monoclinic HfO2(-111) hydroxylated to 2.3 bridged and 2.3 terminal OH groups/nm², surface Hf atom (bonded to 6 O, and to F of the adsorbate; 1.7 Å below the adsorbate-free surface's top heavy atom; one of 2 alike) beside reacted ClF3 (split into ClF2 (on Hf) and F (on Hf)), coverage 0.76 per nm² by HSE06 ΔSCF on r2SCAN+rVV10 geometries (remark: its lab check passed, but had no case like this; other products may be lower; less sure for a transition metal in a compound) -> ΔEB(Hf 4f7/2) relative to the substrate line 0.18 eV